Calculated properties

[r2SCAN] rock-salt InTe: reflectance (589 nm) = 43.67 %, refractive index at 589 nm = 4.322, Im(ñ) at 589 nm = 1.539, refractive index at 193 nm = 1.225, Im(ñ) at 193 nm = 1.405
[PBEsol] Al3BNP3 (space group Cm), +2% biaxial strain in the (010) plane, other dimensions held: reflectance (589 nm) = 32.94 %, refractive index at 589 nm = 3.662, Im(ñ) at 589 nm = 0.330, refractive index at 193 nm = 1.646, Im(ñ) at 193 nm = 2.658